Computed values

formula & space group & case & theory & remark & result & measured \\
\hline
sulfur & P32 & - & HSE06+D3(BJ) & - & calculated largest eigenvalue gap in the neighborhood of the Fermi level 3.048 eV; calculated energy separation between the highest filled and lowest empty states 3.048 eV & S (Fddd): band gap = 2.65 eV (direct) \\
(110) Al5CuIr4 surface & P4/mmm & 8.4 Å thin film & hybrid DFT (HSE06) & - & work function 5.09 eV & - \\
Cu3FeNi2Pd & P1 & - & DFT (r2SCAN) & - & density of states N(E) averaged over approximately EF ± 0.4 eV 0.662 states/eV per atom; spin polarization near EF -53.08 %; maximum site-projected spin moment 3.243 μB; energy of mixing ΔE_mix (reference states: PdCu4Ni2 and PdFe4Ni2, both in space group P-1) 5.471 meV atom⁻¹ & - \\
Sb2SrZn & I4/mmm & neutral antisite zinc on the antimony sublattice (ZnSb) (8-fold site), relative to the pure elements, supercell of 40 atoms & TM & doubtful: it includes the strain energy of another functional's geometry & E_form 0.97 eV & - \\
AlAs3GaIn3Sb2 & Cm & - & DFT (r2SCAN) & - & enthalpy of formation -0.32 eV/atom & - \\
Al3In3NP5 & P3m1 & iron at the aluminum position (FeAl) (site 1 of 3), 1 of 9 replaced & DFT (r2SCAN) & - & a-axis length 3.913 Å; cell length c 19.22 Å; average distance from the dopant site to its 4 nearest neighbors 2.357 Å; relative change in volume per atom -0.168 % & - \\
InGa4As5 & Cm & (010) surface, 6.1 Å film & r2SCAN+D3(BJ) & - & ionization potential (IP) 5.24 eV & - \\
PtNi2CuAl4 & P4mm & (110) surface, 8.2 Å film & SG4 & doubtful: it includes the strain energy of another functional's geometry & surface energy γ 1.57 J/m^2 & - \\
ordered AlP0.2Sb0.8 & I-4 & neutral phosphorus vacancy (VP), 40-atom host supercell & DFT (r2SCAN) & - & net spin magnetisation per cell 1 μB; maximum site-projected spin moment 0.089 μB & - \\
C3N3Nb2Zr4 & C2/m & neutral niobium vacancy (VNb), relative to the pure elements, supercell of 36 atoms & DFT (r2SCAN) & - & E_form 3.84 eV & - \\
AlC2HfNb2 & P63/mmc & neutral hafnium vacancy (VHf), 48-atom host supercell & DFT-PBEsol & - & density of states N(E) averaged over approximately EF ± 0.4 eV 0.299 states/eV per atom & - \\
AuNi5Se8 & I-4m2 & Bi substituting for Se (next to 1 Au and 3 Ni), 1 in 16 & mTASK & - & density of states N(E) averaged over approximately EF ± 0.4 eV 0.537 states/eV per atom & - \\
CsCl-type RuV & - & zinc at the vanadium position (Zn(V)), 1 of 16 replaced & DFT (r2SCAN) & - & ΔE_sub -0.92 eV & - \\
(100) Ga3N2P surface & Imm2 & 5.1 Å thin film & hybrid DFT (HSE06) & - & ionization potential (IP) 5.93 eV & - \\
Fe3Mn2Ni3 & P4mm & palladium at the nickel position (PdNi) (next to 4 Fe, 4 Mn and 4 Ni), 1 of 12 replaced & DFT (r2SCAN) & - & density of states N(E) averaged over approximately EF ± 0.4 eV 0.614 states/eV per atom; spin polarization near EF -49.18 %; net spin magnetisation per cell 71.26 μB; maximum site-projected spin moment 3.698 μB & - \\
IrCo8 & I4/mmm & (001) surface, 5.3 Å film & HSEsol & doubtful: the cells may be in different spin or electronic states, so their differences needn't come from the stated change & magnetic moment 1.85 μB per atom & - \\